| crystal | symmetry | case | theory | remark | d$_{min}$(Cl–Pb), q = +1 [angstrom] |
|---|---|---|---|---|---|
| galena (lead(II) sulfide) | Fm$\bar{3}$m, No. 225 | $\mathrm{Cl_{i}}$ | r2SCAN+rVV10 | the guest may have taken a host atom's site | 3.04 |